DFT results

We ran r2SCAN+U on Ca2CrO4Cl [Pbcm] and found that its V_zz(Cr) is -4.65 ×10²¹ V/m², its quadrupole asymmetry parameter for chromium is 0.54, its magnitude of the Cr quadrupole coupling constant is 16.9 MHz, its highest NQR transition frequency for Cr is 8.84 MHz, its V_zz(Cl) is -4.02 ×10²¹ V/m² and its quadrupole asymmetry parameter for chlorine is 0.39.
We ran r2SCAN on Y3ScZn4 [R-3m, No. 166] and found that its V_zz(Sc) is 0.08 ×10²¹ V/m², its quadrupole asymmetry parameter for scandium is 0.00, its magnitude of the Sc quadrupole coupling constant is 0.407 MHz and its highest NQR transition frequency for Sc is 0.087 MHz.
When NpMgPd6 [P4/mmm, No. 123] is calculated with r2SCAN, the V_zz(Mg) is -0.07 ×10²¹ V/m², the quadrupole asymmetry parameter for magnesium is 0.21, the magnitude of the Mg quadrupole coupling constant is 0.360 MHz and the highest NQR transition frequency for Mg is 0.107 MHz.
We ran r2SCAN on Nb5Ge3B [P6_3/mcm, No. 193] and found that its V_zz(Ge) is 9.10 ×10²¹ V/m², its quadrupole asymmetry parameter for germanium is 0.88, its magnitude of the Ge quadrupole coupling constant is 43.1 MHz, its highest NQR transition frequency for Ge is 6.71 MHz, its V_zz(B) is 0.62 ×10²¹ V/m² and its quadrupole asymmetry parameter for boron is 0.00.
When Li4NiCo3(PO4)4 [Pm] is calculated with r2SCAN+U, the V_zz(Ni) is -0.98 ×10²¹ V/m², the quadrupole asymmetry parameter for nickel is 0.14, the magnitude of the Ni quadrupole coupling constant is 3.83 MHz and the highest NQR transition frequency for Ni is 1.92 MHz.
We ran r2SCAN on Li2MgPdO4 [P2/m] and found that its V_zz(Mg) is 1.06 ×10²¹ V/m², its quadrupole asymmetry parameter for magnesium is 0.24, its magnitude of the Mg quadrupole coupling constant is 5.08 MHz and its highest NQR transition frequency for Mg is 1.51 MHz.
We ran r2SCAN on Ag6ZnAl [P-6m2, No. 187] and found that its V_zz(Zn) is -1.02 ×10²¹ V/m², its quadrupole asymmetry parameter for zinc is 0.00, its magnitude of the Zn quadrupole coupling constant is 3.00 MHz, its highest NQR transition frequency for Zn is 0.901 MHz, its V_zz(Al) is -0.10 ×10²¹ V/m² and its quadrupole asymmetry parameter for aluminum is 0.00.
When In4GeSb2Po [I-42m, No. 121] is calculated with r2SCAN+rVV10, the V_zz(In) is 14.7 ×10²¹ V/m², the quadrupole asymmetry parameter for indium is 0.75, the magnitude of the In quadrupole coupling constant is 275 MHz, the highest NQR transition frequency for In is 43.6 MHz, the V_zz(Ge) is -0.85 ×10²¹ V/m² and the quadrupole asymmetry parameter for germanium is 0.00.